Task: estimate the SOGGA result for Zn substituting for Al (site 1 of 2) in MnGaAl (Amm2) (1 in 12).
Answer: density of electronic states g(E) within roughly 0.4 eV on either side of the Fermi level 0.593 states/eV per atom, spin polarization ratio near the Fermi energy -0.01 %, M_tot per cell 14.82 Bohr magnetons and highest spin moment of any atom 1.478 Bohr magnetons

Task: estimate the vdW-DF2 result for a neutral Ge-on-Ru antisite in RuCo3Ge3Si (R3) (32-atom cell).
Answer: density of electronic states g(E) within roughly 0.4 eV on either side of the Fermi level 0.504 states/eV per atom, M_tot per cell 0.002 Bohr magnetons and highest spin moment of any atom 0.000 Bohr magnetons